Computed values

Compound & Space group & Case & Method & Remark & Result & experiment \\
\hline
ScZr2C3 (001) & I4/mmm & 6.9 Å thick film & DFT (PBEsol) & - & mean density of states in a window of roughly ±0.2 eV centred on E_F 0.467 states/eV per atom & - \\
MoPt2-type VPt2 & Immm & (010) surface, 7.6 Å film & DFT (PBE) & - & mean density of states in a window of roughly ±0.2 eV centred on E_F 1.129 states/eV per atom & - \\
Ni2GeSi & Pmn21 & - & DFT (PBEsol) & - & mean density of states in a window of roughly ±0.2 eV centred on E_F 0.277 states/eV per atom & - \\
dhcp Co & P63/mmc & - & rVV10 & - & mean density of states in a window of roughly ±0.2 eV centred on E_F 0.955 states/eV per atom; ⟨v_F⟩ 3.128 10⁵ m/s; spin polarization near the Fermi level -67.27 %; largest local magnetic moment (spin contribution) 1.638 Bohr magnetons & Co (phase not stated): ordered moment = 1.71 μB (for Co, spin moment, 3d plus 4s, neutron diffraction) \\
Ba2Bi3 & Immm & - & revPBE+D3(BJ) & - & mean density of states in a window of roughly ±0.2 eV centred on E_F 0.433 states/eV per atom & - \\
Hf4TiC5 (100) & C2/m & 4.6 Å thick film & DFT (PBEsol) & - & mean density of states in a window of roughly ±0.2 eV centred on E_F 0.808 states/eV per atom & - \\
tin antimonide & - & film, in (100) orientation,, ~15 Å thick, outermost Sn replaced by Pb & DFT (PBEsol) & - & mean density of states in a window of roughly ±0.2 eV centred on E_F 0.448 states/eV per atom & - \\
ZrNbCN & P4/mmm & - & DFT (PBE) & - & mean density of states in a window of roughly ±0.2 eV centred on E_F 0.371 states/eV per atom; ⟨v_F⟩ 7.776 10⁵ m/s & - \\
ZrTi2N3 & P-3m1 & - & DFT (PBE) & - & mean density of states in a window of roughly ±0.2 eV centred on E_F 0.377 states/eV per atom & - \\
Al2Cu (11-20) & P-3m1 & 4.3 Å thick film & DFT (PBEsol) & doubtful & mean density of states in a window of roughly ±0.2 eV centred on E_F 0.359 states/eV per atom & - \\
NiZnSn2 (10-10) & P-3m1 & 3.6 Å thick film & DFT (PBEsol) & - & mean density of states in a window of roughly ±0.2 eV centred on E_F 0.679 states/eV per atom & - \\
Ga2AsCl & Pmn2_1 & - & DFT (PBEsol) & doubtful & mean density of states in a window of roughly ±0.2 eV centred on E_F 0.056 states/eV per atom & - \\